Calculated properties

Al(N(CH₃)₂)* + H* = Al* + HN(CH₃)₂* on Al-terminated NiAl(100); rev-vdW-DF2 (remark: this method puts whole depositions too far uphill); reaction energy (each species adsorbed separately): 0.19 eV
GaN:B (P63mc, [B] = 1.2×10²¹ cm⁻³, 2.78% of Ga sites), periodic array of neutral dopants, at the undoped r2SCAN lattice, no spin-orbit coupling; TASK on r2SCAN geometries (remark: not checked against measurements); number of free carriers per dopant in the host's bands: 0.00
Q³ α-cristobalite SiO₂(101) surface (4.9 SiOH nm⁻²), band of the O-H stretch of hydrogen-bonded OH bonded to Si (one mode per cell) at the reacting site after the step O-H* + HfCl4 → O-HfCl3* + HCl, 1.6 nm² cell; GGA-PBEsol (remark: such values missed their lab check in r2SCAN+rVV10; the product may have lower forms); harmonic wavenumber: 3441 cm-1
clean Si₀.₅Ge₀.₅(001)-(2×1) with ain-plane = a_Si (ε = −2.0%), reaction N (adatom) + Si (top layer) → N (top layer) + Si (adatom) (an adatom's exchange into the top layer), 2.36 nm² cell; HSE06-D3(BJ)//r2SCAN+rVV10 (remark: not checked against measurements; a bare dimer is flat rather than buckled in some state; may be too high, as neighbouring dimers tilt alike at a saddle; one random arrangement of the alloy); activation barrier (from an intermediate): 1.27 eV; reverse barrier (from an intermediate): 0.71 eV
Al₂Pt (#225), P bound to the Pt vacancy, P next to 8 Al, including the vacancy's formation, P taken from PH3 with release of H2, removed Pt referred to the pure element; RPBE on rescaled r2SCAN geometries (remark: not checked against measurements); solution energy (without zero-point energy): 1.38 eV; solution energy (with zero-point energy from r2SCAN): 1.19 eV
the reaction SiH4* → SiH3* + H* on Si-terminated NbSi2(10-12) precovered with 16.9 Nb per nm², 1.53 nm² cell; harmonic transition-state theory on rev-vdW-DF2 (remark: this method missed its lab check on clean surfaces' barriers; the surface itself rearranges; the layer rearranges into a lower form than its reference; an adsorbed state may be short-lived; counts from the reactant's rearranged layer; the layer is metastable); log10 of the backward rate constant in s⁻¹ (300 °C, per site at unit coverages): 6.7
monoclinic HfO2 (P21/c), La on Hf's site next to interstitial H, charge 0, atom: O with 2 Hf at 1.98 to 2.10 Å and 1 La at 2.24 Å, 2.2 Å from the defect; PBEsol ΔSCF on r2SCAN geometries (remark: such values missed their lab check); core-level O 1s binding-energy shift (relative to the same site in the perfect crystal): -0.35 eV; core-level O 1s binding-energy shift (relative to the mean over O's sites in the perfect crystal): -0.59 eV
an O vacancy with added 2 H near the interface of HfO2 on Si(001), 1.1 Å into the amorphous HfO2 from interface 1, the upper (001) face of Si against HfO2; TASK (remark: one site in one model; the same calculation in HSE06 missed its lab check); transition level above valence band of Si (+2/0): 0.69 eV
initially bare GaN(10-10), after adsorbing 6.1 Cl per nm², 0.99 nm² cell; rev-vdW-DF2//r2SCAN+rVV10 (remark: a rebuilt layer, which a real surface needn't reach); shift of the vacuum level from the unmodified surface (against the potential deep in the slab): 1.12 eV
oxidation of SiH₂(SiH₃)-H at its Si-H bond by H₂O₂ with added HCl in aqueous solution (cluster model of Si), 3 further explicit waters, etchant at 1 mol/L, its parts already together, one-step oxidation; LC-ωPBE-D3(BJ)/SMD//B3LYP-D4 (remark: this method missed its lab check); Gibbs energy barrier at 25 °C (largest rise from the reactants or any minimum reached first): 166.5 kJ/mol; log10 of the Eyring rate per bond in s⁻¹ (25 °C, 1 mol/L of preassociated etchant): -16.4
amorphous Ga-Zn-O with Ga:Zn = 1:5, Zn atom (bonded to 3 O and 1 H; to 4 O without the defect; 1.84 Å from the defect) at an O vacancy with one H 2.4 Å away (charge -1; as H on metal; the missing O was bonded to 4 Zn; the metals nearest to the vacant site are Zn at 1.6 Å, Zn at 1.6 Å, Zn at 1.8 Å, Zn at 2.3 Å and Zn at 3.2 Å); r2SCAN meta-GGA (remark: not checked against measurements; a learned potential made the glass; the structure isn't a minimum in HSE06; it may ionize in a larger cell; metals trap two of the electrons, and in HSE06 such forms are almost never as stable as charge +1; without the cell's charged background, about 0.2 eV higher per unit of positive charge; with the core hole its sign may differ); initial-state Zn 1s binding-energy shift (relative to its element's mean in the defect-free film): 0.39 eV; initial-state Zn 1s binding-energy shift (relative to the same atom without the defect): 0.60 eV
β-Si₃N₄, interstitial P, charge +2, 1 unpaired electron, no free-carrier scattering, 1e20 defects/cm³; PBEsol (partly with r2SCAN force constants) + T-matrix and Boltzmann transport (remark: the same calculation in r2SCAN missed its lab check on dopants that give free carriers; the defect's scattering is probably a little low; leaves out scattering by the defect's spin or reorientation; this method makes the pure crystal's conductivity far too high); mean phonon-defect scattering rate (2 THz): 1.7 ns⁻¹; mean phonon-defect scattering rate (3 THz): 19 ns⁻¹; mean phonon-defect scattering rate (4 THz): 110 ns⁻¹; mean phonon-defect scattering rate (6 THz): 93 ns⁻¹; mean phonon-defect scattering rate (8 THz): 120 ns⁻¹; mean phonon-defect scattering rate (12 THz): 96 ns⁻¹
TiSi₂ (#63), interstitial B (Bᵢ) diffusion, on the way B takes a site of Si and pushes that atom out; r2SCAN meta-GGA (remark: not checked against measurements; one hop wasn't confirmed by a DFT saddle, so a barrier may be higher; reaching this path from the most stable site may cost more); migration barrier for diffusion along [001] (without zero-point energy): 1.37 eV; migration barrier for diffusion along [001] (with zero-point energy): 1.33 eV
the aqueous cleavage of the Si-N bond of Si(NH2)2(OH)-NH2 (a cluster model of silicon nitride) by H2F3⁻, 3 further explicit waters, etchant at 1 mol/L, associative path; ωB97M-V/SMD//B3LYP-D4 (remark: this method missed its lab check); electronic energy of the reactant complex relative to the separated reactants: -73.6 kJ/mol; electronic energy of the first transition state relative to the separated reactants (Si-F forms): -53.3 kJ/mol; electronic energy of the first intermediate relative to the separated reactants (adduct): -124.6 kJ/mol; electronic energy of the second intermediate relative to the separated reactants (adduct): -123.6 kJ/mol; electronic energy of the second transition state relative to the separated reactants (Si-N breaks): -92.0 kJ/mol; electronic energy of the product complex relative to the separated reactants: -181.8 kJ/mol
Al₇GaN₈ (#8), interstitial Pd, an ordered alloy, in the growth that favours it most, with chemical potentials relative to the elements of -1.05 eV for Pd; r2SCAN with HSE06 band edges (remark: a lower state may be missing; not checked against measurements); formation energy with Fermi level at valence band top (charge +1): 6.11 eV; formation energy with Fermi level at valence band top (charge -1): 12.77 eV; formation energy with Fermi level at valence band top (charge -2): 17.67 eV; formation energy with Fermi level at valence band top (charge -3): 23.56 eV
amorphous Al2O3 on amorphous SiO2, Si atom (bonded to 3 O at 1.64 Å and 1 Si at 2.50 Å; 1.3 Å from the defect's centre; 1.9 Å into the amorphous SiO2 from the interface) at an O vacancy (charge 0; 2.9 Å into the amorphous SiO2 from the interface) in a stack; PBEsol ΔSCF on HSE06 geometries (remark: atoms' shifts narrowly missed their lab check; one small model of the interface; the frozen core made Si's shifts 12% too large in test molecules); core-level Si 2p binding-energy shift (relative to the same atom without the defect): -0.27 eV; initial-state part of the Si 2p shift (relative to the same atom without the defect): 0.25 eV; final-state (screening) part of the Si 2p shift (relative to the same atom without the defect): -0.52 eV
reaction Si₂H₆* → SiH₃SiH₂* + H* on Si-terminated tetragonal MoSi₂(112) precovered with 1.8 C₆H₆ per nm², 1.65 nm² cell; optB88-vdW//rev-vdW-DF2 (remark: the same calculation in rev-vdW-DF2 missed its lab check on clean surfaces' barriers; DFT didn't follow the whole path); activation barrier from the adsorbed reactant: 0.45 eV; energy of the transition state relative to the gas-phase reactant: -0.18 eV
hexacoordinate site on the (100) face of ScF₃, reaction Sc* + 3 F* + 2 SiBr4(g) → Sc vacancy + ScFBr2(g) + 2 SiFBr3(g) at a top Sc atom (originally bonded to 6 F), 1.62 nm² cell; RPBE//r2SCAN+rVV10 (remark: r2SCAN+rVV10 missed its lab check on which materials etch; includes a rearrangement of the surface; the vacancy's form may be peculiar to r2SCAN+rVV10); overall reaction energy per atom removed: 3.54 eV
As diffusion along the coincidence interface of Rh(111) with Ti-terminated TiN(111), matched at 16:13 surface cells, rotated by 13.9°, TiN strained by -0.4% and -0.4%; RPBE (remark: the same calculation in r2SCAN missed its lab check; an idealized interface); segregation energy from its most stable site in bulk Rh (negative if bound): -0.21 eV
uncovered (111) face of aluminum, band of the skeletal bend at CH bonded to two C and Ru (mixed with the antisymmetric Ru-C stretch of CH bonded to two C and Ru; the lower in wavenumber of 2 such; 2 modes per cell) at the reacting site after the step RuCp2 → Ru(C5H5)* + C5H5*, 1.1 nm² cell; r2SCAN+rVV10 (remark: such values missed their lab check in r2SCAN+rVV10; the product may have lower forms); harmonic wavenumber (intensity-weighted mean): 582 cm-1; harmonic wavenumber with D in place of H: 517 cm-1
amorphous SiOCN with 11 at.% H (Si₄₀O₄₀N₁₈C₁₀H₁₄ model), reaction Si-O + H2S → Si-SH + H-O of one molecule with one Si-O bond, at one 1.63 Å bond picked for a low transition state, with the attacked Si bonded to 4 O, and the leaving O to 2 Si at an angle of 144° to the bond; r2SCAN on r2SCAN+rVV10 geometries (remark: not checked against measurements; the glass is a bond-switching model); energy of the molecule beside the bond before it reacts (relative to the free gas and the empty glass): -0.32 eV
amorphous In-Ga-O with In:Ga = 1:2, O atom (bonded to 1 In and 2 Ga at 1.83 to 2.09 Å), defect-free, quenched sample 4; r2SCAN with semicore states (remark: such values missed their lab check; a learned potential made the glass); quadrupole coupling C_Q of ¹⁷O: 4.85 MHz
3-atom antimony nucleus on the clean MgO(100) surface, lowest form found, unreacted with the surface; rev-vdW-DF2 (remark: the same calculation in r2SCAN+rVV10 missed its lab check; the flat form isn't level); binding energy per atom against isolated adatoms (positive if bound): 1.53 eV; energy to detach one atom as an isolated adatom: 2.13 eV; binding energy per atom against free atoms (positive if bound): 2.23 eV
the reaction Si3H8* → SiH3SiH2SiH2* + H* on Ni/Si-terminated NiSi(111) precovered with 8.6 CO per nm², 1.16 nm² cell; rev-vdW-DF2 (remark: the surface itself rearranges; the layer rearranges into a higher form than its reference, and a lower one may exist; the saddle is mainly another motion than the bond's breaking); Si-H distance in the transition state (breaking bond): 1.58 Å; magnitude of the transition state's imaginary frequency (rigid slab): 218 cm-1; net Bader charge on the adsorbate in the transition state: 0.07 e; zero-point correction to the forward barrier: -0.05 eV